Relaxed structures from a DFT study of the reaction N-H* + AlMe3 → N-AlMe2* + CH4 (first ligand exchange) on GaN(10-10), with one NH2 on each top Ga and one H on each top N

They can include metastable forms, forms that only their symmetry keeps from distorting, and reference structures, such as a clean host or a free molecule. Many lattices were held, and may come from another functional. Learned potentials proposed many of the starting structures, and made any amorphous part.

A slab (1 Al, 2 C, 48 Ga, 41 H and 60 N atoms), relaxed in r2SCAN+rVV10 with the first 72 atoms held:
152
Lattice="10.8451 0 0 -4.9375 9.0948 0 0 0 30" pbc="T T F"
H 2.153 0.94 6
H 4.947 2.454 6.001
H 7.739 3.969 6
H -0.313 5.485 6.001
H 2.476 7.003 6
H 5.271 8.517 6.001
H 4.32 0.944 6.148
H 7.113 2.458 6.148
H -0.94 3.975 6.149
H 1.854 5.49 6.149
H 4.644 7.007 6.148
H -3.407 8.523 6.148
N 1.445 0.383 6.471
N 4.237 1.899 6.471
N 7.03 3.414 6.471
N -1.023 4.93 6.472
N 1.769 6.446 6.472
N 4.561 7.962 6.471
H 8.385 1.216 7.479
H 0.332 2.733 7.479
H 3.125 4.248 7.479
H 5.918 5.764 7.479
H -2.135 7.279 7.479
H 0.656 8.796 7.479
Ga 1.394 0.711 8.309
Ga 4.186 2.227 8.309
Ga 6.979 3.743 8.309
Ga -1.074 5.258 8.309
Ga 1.718 6.775 8.31
Ga 4.51 8.29 8.309
N 8.537 0.934 8.448
N 0.484 2.45 8.448
N 3.276 3.966 8.448
N 6.068 5.481 8.448
N -1.985 6.997 8.448
N 0.807 8.513 8.448
Ga 6.809 0.778 9.312
N 3.084 0.95 9.274
Ga -1.244 2.294 9.312
N 5.876 2.466 9.274
Ga 1.548 3.81 9.312
N 8.668 3.982 9.274
Ga 4.341 5.326 9.312
N 0.615 5.498 9.275
Ga -3.712 6.841 9.312
N 3.407 7.013 9.274
Ga -0.92 8.357 9.312
N 6.199 8.529 9.274
N 7.122 0.198 11.127
Ga 2.79 1.514 11.105
N -0.93 1.714 11.127
Ga 5.582 3.03 11.106
N 1.862 3.23 11.127
Ga 8.374 4.546 11.106
N 4.654 4.745 11.127
Ga 0.321 6.062 11.106
N -3.399 6.261 11.127
Ga 3.113 7.577 11.106
N -0.607 7.777 11.128
Ga 5.905 9.093 11.105
Ga 5.421 0.001 12.048
N 1.697 0.198 12.031
Ga 8.213 1.517 12.047
N 4.489 1.714 12.031
Ga 0.16 3.033 12.048
N 7.282 3.229 12.032
Ga 2.952 4.549 12.048
N -0.771 4.745 12.031
Ga 5.745 6.064 12.048
N 2.021 6.261 12.031
Ga -2.309 7.58 12.048
N 4.813 7.777 12.031
Ga 1.401 0.762 13.869
N 8.515 0.956 13.882
Ga 4.189 2.275 13.873
N 0.464 2.47 13.877
Ga 6.972 3.785 13.872
N 3.256 3.986 13.882
Ga -1.073 5.306 13.865
N 6.047 5.501 13.878
Ga 1.718 6.824 13.864
N -2.004 7.02 13.879
Ga 4.509 8.337 13.864
N 0.788 8.537 13.879
Ga 6.813 0.761 14.809
N 3.098 0.963 14.807
Ga 9.609 2.275 14.801
N 5.88 2.473 14.817
Ga 1.555 3.781 14.803
N 8.677 3.986 14.783
Ga 4.354 5.299 14.806
N 0.63 5.501 14.785
Ga 7.137 6.822 14.799
N 3.42 7.015 14.789
Ga -0.914 8.343 14.802
N -4.632 8.538 14.782
Ga -0.01 0.02 16.6
N 7.107 0.208 16.64
Ga 2.827 1.527 16.649
N -0.928 1.723 16.635
N 1.853 3.215 16.641
Ga 8.356 4.567 16.598
N 4.656 4.727 16.644
Ga 0.311 6.098 16.599
N 7.423 6.256 16.626
Ga 3.099 7.608 16.605
N -0.616 7.79 16.629
Ga 5.556 3 16.668
N 1.712 0.165 17.48
N 7.312 3.2 17.499
Ga 2.955 4.529 17.538
N -0.767 4.746 17.463
N 2.039 6.235 17.485
N 4.825 7.76 17.47
Ga 8.239 1.466 17.604
Ga 0.15 3.031 17.589
Ga 5.738 6.047 17.595
Ga -2.295 7.524 17.591
Ga 0.479 9.079 17.614
N 4.483 1.713 17.657
H 1.564 0.453 18.447
H -0.955 5.137 18.398
H 1.857 6.632 18.418
H 4.63 8.169 18.398
H 7.164 3.533 18.454
N 8.649 0.727 19.292
N 3.169 3.85 19.346
N -1.975 6.827 19.315
N 0.865 8.285 19.296
N 6.046 5.604 19.399
Al 4.172 2.177 19.496
N 0.423 2.844 19.455
H 0.125 7.625 19.538
H 2.195 3.621 19.638
H -2.793 6.27 19.581
H 7.864 0.2 19.667
H 5.727 4.704 19.735
H 0.463 1.905 19.836
H 8.927 1.4 19.999
H -0.297 3.334 19.979
H 3.521 4.577 19.965
H -1.885 7.545 20.028
H 5.738 6.304 20.065
H 0.908 8.94 20.071
H 2.132 0.49 20.239
H 6.735 2.844 20.229
C 3.023 1.001 20.619
C 5.773 2.521 20.636
H 3.633 0.226 21.1
H 5.995 1.608 21.205
H 2.663 1.643 21.436
H 5.502 3.26 21.405

A slab (1 Al, 2 C, 48 Ga, 41 H and 60 N atoms), relaxed in r2SCAN+rVV10 with the first 72 atoms held:
152
Lattice="10.8451 0 0 -4.9375 9.0948 0 0 0 30" pbc="T T F"
H 2.153 0.94 6
H 4.947 2.454 6.001
H 7.739 3.969 6
H -0.313 5.485 6.001
H 2.476 7.003 6
H 5.271 8.517 6.001
H 4.32 0.944 6.148
H 7.113 2.458 6.148
H -0.94 3.975 6.149
H 1.854 5.49 6.149
H 4.644 7.007 6.148
H -3.407 8.523 6.148
N 1.445 0.383 6.471
N 4.237 1.899 6.471
N 7.03 3.414 6.471
N -1.023 4.93 6.472
N 1.769 6.446 6.472
N 4.561 7.962 6.471
H 8.385 1.216 7.479
H 0.332 2.733 7.479
H 3.125 4.248 7.479
H 5.918 5.764 7.479
H -2.135 7.279 7.479
H 0.656 8.796 7.479
Ga 1.394 0.711 8.309
Ga 4.186 2.227 8.309
Ga 6.979 3.743 8.309
Ga -1.074 5.258 8.309
Ga 1.718 6.775 8.31
Ga 4.51 8.29 8.309
N 8.537 0.934 8.448
N 0.484 2.45 8.448
N 3.276 3.966 8.448
N 6.068 5.481 8.448
N -1.985 6.997 8.448
N 0.807 8.513 8.448
Ga 6.809 0.778 9.312
N 3.084 0.95 9.274
Ga -1.244 2.294 9.312
N 5.876 2.466 9.274
Ga 1.548 3.81 9.312
N 8.668 3.982 9.274
Ga 4.341 5.326 9.312
N 0.615 5.498 9.275
Ga -3.712 6.841 9.312
N 3.407 7.013 9.274
Ga -0.92 8.357 9.312
N 6.199 8.529 9.274
N 7.122 0.198 11.127
Ga 2.79 1.514 11.105
N -0.93 1.714 11.127
Ga 5.582 3.03 11.106
N 1.862 3.23 11.127
Ga 8.374 4.546 11.106
N 4.654 4.745 11.127
Ga 0.321 6.062 11.106
N -3.399 6.261 11.127
Ga 3.113 7.577 11.106
N -0.607 7.777 11.128
Ga 5.905 9.093 11.105
Ga 5.421 0.001 12.048
N 1.697 0.198 12.031
Ga 8.213 1.517 12.047
N 4.489 1.714 12.031
Ga 0.16 3.033 12.048
N 7.282 3.229 12.032
Ga 2.952 4.549 12.048
N -0.771 4.745 12.031
Ga 5.745 6.064 12.048
N 2.021 6.261 12.031
Ga -2.309 7.58 12.048
N 4.813 7.777 12.031
Ga 1.401 0.761 13.87
N 8.519 0.958 13.882
Ga 4.186 2.274 13.871
N 0.464 2.47 13.878
Ga 6.972 3.786 13.87
N 3.257 3.987 13.881
Ga -1.074 5.305 13.865
N 6.051 5.503 13.878
Ga 1.717 6.822 13.863
N -2.006 7.019 13.882
Ga 4.51 8.337 13.864
N 0.788 8.535 13.879
Ga 6.814 0.764 14.801
N 3.097 0.962 14.807
Ga -1.233 2.276 14.806
N 5.88 2.473 14.807
Ga 1.557 3.78 14.803
N 8.676 3.986 14.787
Ga 4.356 5.3 14.803
N 0.629 5.499 14.785
Ga 7.138 6.82 14.806
N 3.419 7.015 14.785
Ga -0.915 8.343 14.802
N -4.633 8.537 14.786
Ga -0.007 0.025 16.602
N 7.116 0.211 16.629
N -0.917 1.729 16.644
N 1.861 3.213 16.636
Ga 8.356 4.565 16.602
N 4.665 4.736 16.636
Ga 0.306 6.092 16.598
N 7.423 6.256 16.645
Ga 3.097 7.608 16.598
N -0.617 7.787 16.63
Ga 2.835 1.527 16.654
Ga 5.548 3.001 16.654
N 1.714 0.165 17.483
N 7.301 3.2 17.484
Ga 2.971 4.513 17.538
N -0.77 4.741 17.468
N 2.042 6.223 17.471
N 4.816 7.775 17.467
Ga 8.243 1.476 17.591
N 4.494 1.706 17.642
Ga 0.173 3.041 17.601
Ga 5.728 6.058 17.601
Ga -2.291 7.531 17.591
Ga 0.494 9.075 17.598
H 1.564 0.457 18.45
H -0.947 5.132 18.404
H 1.85 6.578 18.412
H 4.584 8.135 18.404
H 7.137 3.484 18.45
N 8.623 0.821 19.323
N 3.303 3.898 19.334
N -1.95 6.852 19.322
N 0.804 8.502 19.357
Al 4.24 2.175 19.5
N 0.474 2.9 19.455
N 5.681 5.729 19.456
H 9.475 1.256 19.672
H -2.782 6.381 19.672
H 0.306 7.681 19.681
H 1.762 8.478 19.684
H 2.38 3.825 19.778
H 3.863 4.633 19.782
H 0.878 2.07 19.872
H 6.154 4.936 19.873
H 7.903 1.039 20.006
H -0.313 3.183 20.029
H 5.874 6.542 20.031
H -1.734 7.573 20.005
H 2.205 0.468 20.231
H 6.776 2.96 20.236
C 3.033 1.065 20.632
C 5.827 2.581 20.634
H 3.671 0.355 21.172
H 6.08 1.657 21.168
H 2.592 1.718 21.398
H 5.513 3.3 21.405

A slab (1 Al, 2 C, 48 Ga, 41 H and 60 N atoms), relaxed in r2SCAN+rVV10 with the first 72 atoms held:
152
Lattice="10.8451 0 0 -4.9375 9.0948 0 0 0 30" pbc="T T F"
H 2.153 0.94 6
H 4.947 2.454 6.001
H 7.739 3.969 6
H -0.313 5.485 6.001
H 2.476 7.002 6
H 5.27 8.517 6.001
H 4.32 0.944 6.148
H 7.113 2.458 6.148
H -0.94 3.975 6.149
H 1.854 5.49 6.149
H 4.644 7.007 6.148
H -3.407 8.523 6.148
N 1.445 0.383 6.471
N 4.237 1.899 6.471
N 7.03 3.414 6.471
N -1.023 4.93 6.472
N 1.769 6.446 6.472
N 4.561 7.962 6.471
H 8.385 1.216 7.479
H 0.332 2.733 7.479
H 3.125 4.248 7.479
H 5.918 5.764 7.479
H -2.136 7.279 7.479
H 0.656 8.796 7.479
Ga 1.394 0.711 8.309
Ga 4.186 2.227 8.309
Ga 6.978 3.742 8.309
Ga -1.074 5.258 8.31
Ga 1.718 6.775 8.31
Ga 4.51 8.29 8.309
N 8.537 0.934 8.448
N 0.484 2.45 8.448
N 3.276 3.966 8.448
N 6.068 5.481 8.448
N -1.985 6.997 8.448
N 0.807 8.513 8.448
Ga 6.809 0.778 9.312
N 3.084 0.95 9.274
Ga -1.244 2.294 9.312
N 5.876 2.466 9.274
Ga 1.548 3.81 9.312
N 8.668 3.982 9.274
Ga 4.341 5.326 9.312
N 0.615 5.498 9.275
Ga -3.712 6.842 9.312
N 3.407 7.013 9.274
Ga -0.92 8.357 9.312
N 6.199 8.529 9.274
N 7.122 0.198 11.128
Ga 2.79 1.514 11.105
N -0.93 1.714 11.127
Ga 5.582 3.03 11.106
N 1.862 3.23 11.127
Ga 8.374 4.546 11.106
N 4.654 4.746 11.127
Ga 0.321 6.062 11.106
N -3.399 6.261 11.127
Ga 3.113 7.577 11.106
N -0.607 7.777 11.128
Ga 5.905 9.093 11.105
Ga 5.421 0.001 12.048
N 1.697 0.198 12.031
Ga 8.213 1.517 12.047
N 4.49 1.714 12.031
Ga 0.16 3.033 12.048
N 7.282 3.229 12.032
Ga 2.952 4.549 12.048
N -0.771 4.745 12.031
Ga 5.744 6.064 12.048
N 2.021 6.261 12.031
Ga -2.309 7.58 12.048
N 4.813 7.777 12.031
Ga 1.388 0.751 13.869
N 8.518 0.954 13.881
Ga 4.184 2.278 13.864
N 0.465 2.468 13.878
Ga 6.981 3.787 13.863
N 3.254 3.99 13.883
Ga -1.073 5.304 13.864
N 6.05 5.501 13.879
Ga 1.724 6.825 13.869
N -2.004 7.019 13.882
Ga 4.512 8.335 13.871
N 0.788 8.534 13.877
Ga 6.818 0.748 14.803
N 3.091 0.955 14.782
Ga -1.229 2.267 14.805
N 5.89 2.468 14.785
Ga 1.551 3.788 14.804
N 8.681 3.981 14.785
Ga 4.349 5.311 14.804
N 0.63 5.506 14.782
Ga 7.138 6.821 14.807
N 3.422 7.025 14.807
Ga -0.911 8.34 14.802
N 6.205 8.532 14.81
N 7.117 0.185 16.64
Ga 2.772 1.532 16.597
N -0.921 1.697 16.639
Ga 5.575 3.065 16.598
N 1.838 3.22 16.64
Ga 8.36 4.569 16.602
N 4.646 4.757 16.633
Ga 0.312 6.09 16.598
N 7.435 6.267 16.636
N -0.596 7.795 16.636
Ga 3.152 7.594 16.651
Ga 5.879 9.062 16.656
N 1.729 0.16 17.489
Ga 8.224 1.494 17.539
N 4.49 1.718 17.462
N 7.301 3.199 17.481
N -0.76 4.734 17.457
N 2.036 6.229 17.48
Ga 5.421 0.011 17.598
Ga 0.145 3.02 17.599
Ga 2.966 4.497 17.587
Ga 5.746 6.048 17.61
Ga -2.271 7.521 17.598
N 4.814 7.776 17.65
H 4.309 2.106 18.398
H 7.131 3.592 18.418
H -0.961 5.133 18.387
H 1.882 6.519 18.446
H 1.562 0.452 18.452
N 8.524 0.87 19.343
N 3.267 3.807 19.324
N 6.133 5.262 19.296
N -1.852 6.797 19.286
N 0.088 2.676 19.452
H 5.411 4.588 19.547
Al 4.521 8.267 19.488
N 0.759 8.968 19.462
H 2.438 3.295 19.62
H -2.637 6.305 19.705
H 7.588 0.764 19.759
H 9.06 1.61 19.81
H 0.575 1.894 19.871
H 0.9 8.05 19.87
H 4.942 0.309 19.985
H 0.259 3.493 20.029
H 3.404 4.528 20.027
H -1.503 7.462 19.966
H 6.173 5.921 20.067
H 2.475 6.588 20.231
H -3.76 8.955 20.201
C 3.36 7.107 20.617
C 6.137 8.595 20.615
H 3.967 6.336 21.11
H 6.408 7.693 21.179
H -0.073 0.23 21.379
H 2.991 7.751 21.428

A slab (1 Al, 2 C, 48 Ga, 41 H and 60 N atoms), relaxed in r2SCAN+rVV10 with the first 72 atoms held:
152
Lattice="10.8451 0 0 -4.9375 9.0948 0 0 0 30" pbc="T T F"
H 2.153 0.94 6
H 4.947 2.454 6.001
H 7.739 3.969 6
H -0.313 5.485 6.001
H 2.476 7.002 6
H 5.27 8.517 6.001
H 4.32 0.944 6.148
H 7.113 2.458 6.148
H -0.94 3.975 6.149
H 1.854 5.49 6.149
H 4.644 7.007 6.148
H -3.407 8.523 6.148
N 1.445 0.383 6.471
N 4.237 1.899 6.471
N 7.03 3.414 6.471
N -1.023 4.93 6.472
N 1.769 6.446 6.472
N 4.561 7.962 6.471
H 8.385 1.216 7.479
H 0.332 2.733 7.479
H 3.125 4.248 7.479
H 5.918 5.764 7.479
H -2.136 7.279 7.479
H 0.656 8.796 7.479
Ga 1.394 0.711 8.309
Ga 4.186 2.227 8.309
Ga 6.978 3.742 8.309
Ga -1.074 5.258 8.31
Ga 1.718 6.775 8.31
Ga 4.51 8.29 8.309
N 8.537 0.934 8.448
N 0.484 2.45 8.448
N 3.276 3.966 8.448
N 6.068 5.481 8.448
N -1.985 6.997 8.448
N 0.807 8.513 8.448
Ga 6.809 0.778 9.312
N 3.084 0.95 9.274
Ga -1.244 2.294 9.312
N 5.876 2.466 9.274
Ga 1.548 3.81 9.312
N 8.668 3.982 9.274
Ga 4.341 5.326 9.312
N 0.615 5.498 9.275
Ga -3.712 6.842 9.312
N 3.407 7.013 9.274
Ga -0.92 8.357 9.312
N 6.199 8.529 9.274
N 7.122 0.198 11.128
Ga 2.79 1.514 11.105
N -0.93 1.714 11.127
Ga 5.582 3.03 11.106
N 1.862 3.23 11.127
Ga 8.374 4.546 11.106
N 4.654 4.746 11.127
Ga 0.321 6.062 11.106
N -3.399 6.261 11.127
Ga 3.113 7.577 11.106
N -0.607 7.777 11.128
Ga 5.905 9.093 11.105
Ga 5.421 0.001 12.048
N 1.697 0.198 12.031
Ga 8.213 1.517 12.047
N 4.49 1.714 12.031
Ga 0.16 3.033 12.048
N 7.282 3.229 12.032
Ga 2.952 4.549 12.048
N -0.771 4.745 12.031
Ga 5.744 6.064 12.048
N 2.021 6.261 12.031
Ga -2.309 7.58 12.048
N 4.813 7.777 12.031
Ga 1.395 0.758 13.865
N 8.517 0.955 13.878
Ga 4.189 2.274 13.868
N 0.466 2.473 13.876
Ga 6.975 3.789 13.866
N 3.26 3.988 13.878
Ga -1.075 5.308 13.866
N 6.049 5.504 13.881
Ga 1.717 6.827 13.866
N -2.005 7.02 13.883
Ga 4.509 8.334 13.866
N 0.787 8.538 13.883
Ga 6.82 0.759 14.816
N 3.093 0.956 14.794
Ga 9.606 2.277 14.792
N 5.887 2.472 14.795
Ga 1.561 3.792 14.793
N 8.677 3.99 14.792
Ga 4.349 5.305 14.81
N 0.625 5.504 14.793
Ga 7.141 6.819 14.81
N 3.416 7.018 14.79
Ga -0.912 8.337 14.812
N -4.632 8.534 14.788
Ga 10.818 0.016 16.603
N 7.123 0.199 16.64
Ga 2.793 1.538 16.614
N -0.931 1.725 16.62
Ga 5.58 3.046 16.621
N 1.866 3.237 16.629
Ga 8.349 4.554 16.613
N 4.654 4.746 16.636
Ga 0.323 6.097 16.611
N 7.444 6.258 16.648
Ga 3.102 7.593 16.617
N -0.615 7.78 16.646
N 1.7 0.183 17.487
N 4.509 1.683 17.495
Ga 0.169 3.014 17.519
N 7.302 3.191 17.504
N -0.76 4.731 17.482
N 2.035 6.228 17.506
N 4.826 7.751 17.479
Ga 8.241 1.457 17.643
Ga 2.982 4.519 17.612
Ga 5.756 6.041 17.611
Ga -2.299 7.554 17.605
Ga 0.512 9.057 17.621
H 4.285 2.028 18.437
H -0.921 5.013 18.45
H 1.835 6.646 18.43
H 4.648 8.175 18.404
H 1.525 0.455 18.455
H 7.086 3.524 18.451
N 8.803 0.899 19.319
N 3.331 3.806 19.328
N 0.874 8.378 19.336
N 0.407 2.68 19.432
N 5.997 5.408 19.371
N -2.008 7.293 19.447
H 1.313 2.238 19.593
H 4.296 4.019 19.588
H 8.185 0.207 19.733
H -0.014 8.063 19.735
H 0.539 3.604 19.845
H 6.901 5.675 19.751
H -1.861 6.359 19.815
H -2.235 4.227 19.963
H 5.314 5.799 20.016
H -2.721 7.713 20.037
H 1.248 9.077 19.972
H 2.763 4.183 20.082
Al 9.73 1.955 20.507
C -1.953 3.723 20.902
H 7.961 3.66 21.479
H -1.294 4.412 21.451
H 0.342 0.132 21.638
C -0.317 0.935 21.994
H 9.766 0.447 22.614
H 0.28 1.553 22.675
